{"compound": "Al3Ni2", "space_group": "P-3m1, #164", "system": "free-standing (11-20) nanofilm (thickness 0.8 nm), 4-layer slab", "method": "PBEsol on rescaled r²SCAN geometries", "remark": "this method missed its lab check on elements' work functions", "work function [eV]": 4.73}
{"compound": "4H-SiC", "space_group": "P63mc", "system": "S on C's site next to vanadium (V, which isn't a vacancy) on Si's site, 4H polytype, charge 0, spin 3/2, on the quasi-cubic site of C and the quasi-cubic site of Si, about Cs symmetry, nucleus: Si with 4 C at 1.82 to 1.91 Å, 3.14 Å from the atom with the most spin, mean of 2 alike", "method": "PBEsol on HSE06 geometries", "local spin population from Voronoi analysis [electrons]": 0.027}
{"compound": "Ru(CO)5 on CO/Ru(0001) at a precoverage of 7.5 CO/nm²", "system": "supercell area of 1.59 nm²", "method": "rev-vdW-DF2", "remark": "this method missed its lab check on clean surfaces; a ligand is bound by another atom than usual; an adsorbed state may be short-lived; it may split as it lands", "change in adsorbate binding energy from the clean surface (positive = weakened, negative = strengthened) [eV]": 0.96}
{"compound": "OH adsorbed on hydroxylated α-Al2O3(1-102), with 4.1 terminal OH and 4.1 bridging OH per nm²", "system": "coverage 0.82 per nm², intact", "method": "r²SCAN+rVV10", "remark": "a bond of the surface opens", "slab deformation energy [eV]": 2.23, "adsorbate strain energy (distortion/interaction analysis) [eV]": 0.00, "adsorbate-slab interaction energy, excluding deformation energies [eV]": -4.26, "Ec^nl contribution to E_ads [eV]": -0.13, "zero-point vibrational energy difference upon adsorption [eV]": 0.17, "largest harmonic wavenumber of the adsorbed species [cm^-1]": 3659}
{"compound": "[WOF(OH)4]²⁻ in aqueous solution", "system": "octahedral structure, 2S + 1 = 2", "method": "B3LYP-D4/C-PCM with no outer waters", "internuclear distance of the W–F bond [angstrom]": 2.094, "W–O_oxo distance [angstrom]": 1.755, "minimum tungsten–oxygen bond length to an OH ligand [angstrom]": 2.015, "largest W–O(hydroxido) bond distance [angstrom]": 2.070}
{"compound": "zircon-type ZrSiO4", "system": "iron dopant on a silicon site (Fe_Si)", "method": "r²SCAN with HSE06 band edges", "remark": "less sure for a partly filled d or f shell; the host's gap may be too narrow; this method missed its lab check", "(-1/-2) CTL above the VBM [eV]": 5.14, "(-1/-2) CTL below the CBM [eV]": 1.31}
{"compound": "diamond cubic Si", "space_group": "Fd-3m", "system": "Zn on Si's site next to interstitial O, net spin 0 μB at charge 0 and 1 μB at charge -1, in a metastable form at charge 0", "method": "DD-r²SCAN", "remark": "such values missed their lab check", "reorganisation energy λ for q = 0, starting at the q = -1 equilibrium geometry [eV]": 0.28, "dimensionless Huang–Rhys coupling constant S for the defect relaxing in charge state 0 from its charge -1 geometry": 21, "effective phonon frequency ħΩ for charge state 0 in the 0/-1 configuration coordinate diagram [meV]": 13, "reorganisation energy λ for q = -1, starting at the q = 0 equilibrium geometry [eV]": 0.33, "dimensionless Huang–Rhys coupling constant S for the defect relaxing in charge state -1 from its charge 0 geometry": 21, "effective phonon frequency ħΩ for charge state -1 in the 0/-1 configuration coordinate diagram [meV]": 16}
{"compound": "amorphous In-Ga mixed oxide with a molar In-to-Ga ratio of 1:5", "system": "O atom (bonded to 3 Ga; 2.98 Å from the defect) at an O vacancy holding one H (charge +1; as H on metal; the missing O was bonded to 3 Ga; nearest metals Ga at 1.8 Å, Ga at 2.0 Å, Ga at 2.1 Å, Ga at 3.1 Å and Ga at 3.6 Å)", "method": "LAK on r²SCAN geometries", "remark": "such values missed their lab check; a learned potential made the glass", "¹⁷O quadrupolar coupling constant C_Q [MHz]": 4.97}
{"compound": "the reaction Rh(CH2CHCHCH2)(Cp)* + O* → Rh(cyclo[CCHCHCHCH])(CH2CHCHCH2)* + OH* on Rh(111) precovered with 10.2 O per nm²", "system": "1.57 nm² cell", "method": "rev-vdW-DF2", "remark": "the barrier may be too high, as the path starts above the reactants' lowest state", "breaking C-H bond distance at the TS [angstrom]": 1.67, "hydrogen-oxygen distance in the activated complex (bond being formed) [angstrom]": 1.50, "magnitude of the imaginary vibrational wavenumber at the saddle point, slab kept rigid [cm^-1]": 819, "q_ads(TS), net Bader charge [e]": -0.13, "E_ZPE(TS) − E_ZPE(IS) [eV]": -0.12}
{"compound": "monoclinic zirconia", "system": "fluorine–chlorine defect pair (F_O–Cl_O), charge -1, spin 1/2, on the O site with 3 Zr at a mean 2.09 Å and the O site with 3 Zr at a mean 2.09 Å, about C1 symmetry, nucleus: Zr with 7 O at 2.06 to 2.29 Å, 3.26 Å from the atom with the most spin", "method": "PBEsol on HSE06 geometries", "remark": "hardly checked against measurements for such a metal; this charge is never the stable one; much of the isotropic part may be the PAW potential's error; the isotropic part is numerically unsure by about 3 MHz; the orbital term is left out, and may be large; the isotropic part lacks core polarization", "a_iso(⁹¹Zr) [MHz]": 13.1}
{"compound": "the aqueous cleavage of the Si-C bond of SiF3-C≡CH (a cluster model of a low-k film, as made or after a plasma) by OH⁻", "system": "3 further explicit waters, etchant at 1 mol/L, associative path", "method": "DLPNO-CCSD(T)/CBS//B3LYP-D4 plus ωB97M-V/SMD solvation", "remark": "this method missed its lab check; in ωB97M-V/SMD it lies below a neighboring minimum, so is no barrier from that side", "ΔG(TS3, 2 H transfers) vs. separated reactants at 25 °C [kJ/mol]": -11.4}
{"compound": "PtCl2(CO)2 adsorbed on Si-terminated PtSi(011) (axes b < a < c) precovered with 5.7 Cl per nm²", "system": "1.58 nm² cell", "method": "rev-vdW-DF2", "remark": "this method missed its lab check on clean surfaces", "adsorption energy ΔE_ads (exothermic negative) [eV]": -0.42}
{"compound": "hydrolytic Ge–N bond cleavage with H3O⁺ in acidic aqueous solution (oxidised germanium nitride surface modelled as a GeF3-NHGe(OH)3 cluster)", "system": "microsolvated by 3 extra waters, 1 mol/L etchant, associative route", "method": "PBE0-D3(BJ)/SMD//B3LYP-D4", "remark": "this method missed its lab check; the change with temperature is unreliable; probably too high, as the hydronium must stay beside the bond", "log10 of the pseudo-first-order Eyring rate constant per bond in s⁻¹ at 80 °C and 1 mol/L etchant": 5.4, "log10 of the pseudo-first-order Eyring rate constant per bond in s⁻¹ at 160 °C and 1 mol/L etchant": 6.2}
{"compound": "amorphous Si3N4 surface terminated with 4.3 NH2 and 4.3 NH per nm²", "system": "etch step (*N)2(*NH)Si(NH2) + HF(g) + HF(g) → (*N)2SiF(NH2)···*NH2 + HF(g) (HF adding across the Si-N back bond (to *NH), with a second HF as the proton's relay), reacting Si with initial Si–N 1.71, 1.71, 1.81, 1.85 Å, 1.16 nm² supercell", "method": "rev-vdW-DF2//r²SCAN+rVV10", "remark": "r2SCAN+rVV10 missed its lab check on barriers; a higher saddle may lie on the way; its edge-sharing tetrahedra may be unusually reactive; one patch of a glass that a learned potential made; one site of one small amorphous model; other bonds change too; the saddle covers only a later part of the step; the surface is metastable, as it has a lower form", "ΔE‡ measured from the separated reactants [eV]": -0.71}
{"compound": "a shorted capacitor of polar (Pca21) ZrO2 (001) between Ti-ended TiN(111) electrodes", "system": "8 cation planes thick, rock-salt TiN strained to fit the film, abrupt single-domain model, polarization counted from cubic fluorite, with 1/2 F added for each outermost cation at its top interface, polarized away from the top interface", "method": "TASK on r²SCAN+rVV10 geometries", "remark": "the same calculation in HSE06 missed its lab check; a band edge is near the Fermi level in r2SCAN+rVV10, so carriers may spill into the film; electrons in the film probably pin an interface's barrier", "n-type Schottky barrier with polarisation pointing away from the interface [eV]": 0.92, "n-type SBH (polarization into the interface) [eV]": 0.15, "Schottky barrier for holes ΦBp (P away from the contact) [eV]": 4.23, "Schottky barrier for holes ΦBp (P toward the contact) [eV]": 4.99}
{"compound": "rutile germanium dioxide", "space_group": "P42/mnm, #136", "system": "vacancy–nitrogen defect pair (Va_O–N_O), charge 0, spin 1/2, about C2v symmetry, nucleus: Ge with 6 O at 1.87 to 1.92 Å, 5.33 Å from the atom with the most spin, mean of 4 alike", "method": "r²SCAN on HSE06 geometries", "remark": "this charge is never the stable one", "germanium-73 quadrupole coupling constant (QCC) [MHz]": 17.5, "local spin population from Voronoi analysis [electrons]": 0.003}
{"compound": "ordered Hf0.5Zr0.5O2", "space_group": "Pc, #7", "system": "yttrium–lanthanum defect pair (Y_Zr–La_Zr), polar orthorhombic phase, Hf and Zr in alternate (001) planes, charge -1, spin 1/2, about C1 symmetry, nucleus: Zr with 7 O at 2.05 to 2.21 Å, 3.11 Å from the atom with the most spin", "method": "r²SCAN on HSE06 geometries", "remark": "this charge is never the stable one; the isotropic part lacks core polarization; in a test radical the isotropic part was over 25% off the all-electron value", "⁹¹Zr anisotropic hyperfine coupling constant b (A∥ = a + 2b) [MHz]": 0.19}
{"compound": "gallium nitride", "system": "germanium–arsenic defect pair (Ge_Ga–As_N), charge +1, atom: As with 1 Ge at 2.24 Å and 3 Ga at 2.27 to 2.28 Å, part of the defect", "method": "r²SCAN ΔSCF", "remark": "such values missed their lab check", "As 3d core-level shift with respect to As_Ga in the +2 charge state [eV]": -4.22, "initial-state contribution to the As 3d core-level shift relative to substitutional As on the Ga site in charge state +2 [eV]": -4.29, "final-state contribution to the As 3d core-level shift relative to As on the Ga site in charge state +2 [eV]": 0.07}
{"compound": "amorphous Ga-Zn oxide (Ga:Zn = 1:2)", "system": "O atom (bonded to 4 Zn; 3.76 Å from the defect) at an O vacancy holding one H (charge +1; as H on metal; the missing O was bonded to 1 Ga and 2 Zn; nearest metals Ga at 1.8 Å, Zn at 1.9 Å, Zn at 2.4 Å, Zn at 3.3 Å and Zn at 3.4 Å)", "method": "DFT (r2SCAN)", "remark": "such values missed their lab check; a learned potential made the glass", "¹⁷O quadrupolar coupling constant C_Q [MHz]": 4.24, "quadrupole asymmetry parameter η": 0.57}
{"compound": "amorphous In-Zn oxide (In:Zn = 1:1)", "system": "Zn atom (bonded to 4 O; 3.36 Å from the defect) at an O vacancy holding two H (charge +2; as one H on metal and a hydroxyl; the missing O was bonded to 3 In; nearest metals In at 1.9 Å, In at 2.3 Å, In at 2.7 Å, Zn at 3.3 Å and Zn at 3.4 Å)", "method": "DFT (r2SCAN)", "remark": "such values missed their lab check; a learned potential made the glass; includes a lasting rearrangement of the glass", "⁶⁷Zn quadrupole coupling C_Q (eQV_zz/h) [MHz]": 22.5, "quadrupole asymmetry parameter η": 0.65}
{"compound": "amorphous In-Zn mixed oxide with a molar In-to-Zn ratio of 5:1", "system": "O atom (bonded to 4 In; 3.01 Å from the defect) at an O vacancy holding two H (charge 0; as two H on metals; the missing O was bonded to 3 In; nearest metals In at 2.0 Å, In at 2.1 Å, In at 2.2 Å, In at 3.3 Å and Zn at 3.3 Å)", "method": "DFT (r2SCAN)", "remark": "such values missed their lab check; a learned potential made the glass", "¹⁷O quadrupolar coupling constant C_Q [MHz]": 1.85, "quadrupole asymmetry parameter η": 0.76}
{"compound": "SiH3SiH2 on Co/Si-terminated CoSi(100) with preadsorbed acac (2.6 nm⁻²)", "system": "1.56 nm² cell, acac: acetylacetonate", "method": "RPBE//rev-vdW-DF2", "remark": "the same calculation in rev-vdW-DF2 missed its lab check on clean surfaces; the clean surface's cell may differ in width", "change in adsorbate binding energy from the clean surface (positive = weakened, negative = strengthened) [eV]": 1.43}
{"compound": "gaseous As(NH2)(OtBu)2", "system": "name: aminobis(tert-butoxy)arsine", "method": "B2GP-PLYP-D3(BJ)//ωB97X-D3(BJ)", "remark": "not checked against measurements; the ion is at best metastable", "adiabatic electron affinity [eV]": -0.17, "negative-ion vertical detachment energy [eV]": 1.62}
{"compound": "bare β-Ga2O3(010)", "system": "F atom (in C4F5; bonded to C; F-C 1.39 Å; one of 4 alike) of reacted hexafluorobutadiene (split into F (on Ga) and C4F5 (on Ga and O)), coverage 0.73 per nm²", "method": "r²SCAN+rVV10", "remark": "the surface is metastable, as it has a lower form; other products may be lower", "vertical distance above the highest heavy atom of the adsorbate-free surface [angstrom]": 2.4}
{"compound": "germanium", "system": "sulfur–aluminum defect pair (S_Ge–Al_Ge), at the measured lattice, charge 0, spin 1/2, about C3v symmetry, nucleus: Al with 1 S at 2.41 Å and 3 Ge at 2.46 Å, part of the defect, 3.95 Å from the atom with the most spin", "method": "r²SCAN on HSE06 geometries", "remark": "the cell is far too small for this state; sensitive to the k-mesh; the isotropic part lacks core polarization", "isotropic ²⁷Al HFCC [MHz]": 4.49, "axial part b of the aluminum-27 hyperfine interaction (A∥ = A_iso + 2b) [MHz]": 0.96}
{"compound": "magnesium oxide", "system": "nitrogen dopant on an oxygen site (N_O), total magnetization (μB): 1 for q = 0, 0 for q = -1", "method": "HISS", "remark": "such barriers missed their lab check, and real ones can be far lower", "classical electron-capture energy barrier from the crossing of the configuration-coordinate curves, initial charge 0 [eV]": 1.93}
{"compound": "gas-phase ion-pair formation e⁻ + Hf(NMe2)2(OH)2 → Hf(NMe2)(OH)2⁻ + NMe2⁺ (rearranged) + e⁻", "method": "r²SCAN-D4//ωB97X-D3(BJ)", "remark": "not checked against measurements", "thermochemical onset at 0 K [eV]": 9.43}
{"compound": "substitutional aluminum on the silicon site in the vicinity of the polar-face 4H-SiC/SiO2 interface", "system": "1.3 Å into the amorphous SiO2 from interface 2, the C face, (000-1), of 4H-SiC against SiO2, at a site bonded to 1 C + 3 O", "method": "TASK", "remark": "one site in one model; the same calculation in HSE06 missed its lab check", "effective correlation energy U_eff at charge state 0 [eV]": 0.69}
{"compound": "metathesis reaction MoI4(g) + SiH3N(CH3)2(g) → Mo(N(CH3)2)I3(g) + SiH3I(g)", "method": "transition-state theory with Eckart tunneling on PBE0-D3(BJ)//ωB97X-D3(BJ)", "remark": "not checked against measurements", "log10 of the high-pressure-limit rate constant (cm³ molecule⁻¹ s⁻¹) at 100 °C": -18.8, "log10 of the high-pressure-limit rate constant (cm³ molecule⁻¹ s⁻¹) at 200 °C": -18.1, "log10 of the high-pressure-limit rate constant (cm³ molecule⁻¹ s⁻¹) at 300 °C": -17.7, "log10 of the high-pressure-limit rate constant (cm³ molecule⁻¹ s⁻¹) at 400 °C": -17.3}
{"compound": "reaction Mo(CH2CHCH2)Cp(CO)2* → Mo(CH2CHCH2)Cp(CO)* + CO* on Mo(321) precovered with 1.8 (Cp) per nm²", "system": "supercell area of 1.67 nm²", "method": "harmonic transition-state theory on RPBE//rev-vdW-DF2", "remark": "may be too fast, as any rise to the separated fragments isn't counted", "log10 of the reactive sticking probability at 300 °C, assuming no blocking by the layer": 0.0}
{"compound": "gaseous ZrPh(OMe)3", "system": "name: trimethoxo(phenyl)zirconium", "method": "PBE0-D3(BJ)//ωB97X-D3(BJ)", "remark": "not checked against measurements; the ion is at best metastable", "adiabatic electron affinity [eV]": -0.08, "negative-ion vertical detachment energy [eV]": 0.85}
{"compound": "saturated AlN(10-10) with one Al–NH2 bond per topmost Al and one N–H bond per topmost N", "system": "band of the antisymmetric N-H stretch of NH2 bonded to Hf (2 modes per cell) at the reacting site before the step N-H* + N-Hf(NH2)3* → (N)2Hf(NH2)2* + NH3 (earlier: HfCl4 binds at N-H and loses Cl as HCl, then NH3 replaces the grafted group's Cl with NH2, releasing HCl (three times)), 0.9 nm² surface cell", "method": "DFT-PBEsol", "remark": "not checked against measurements; another conformer than in r2SCAN+rVV10", "IR intensity per cell from the dynamic dipole normal to the surface [km/mol]": 6.5}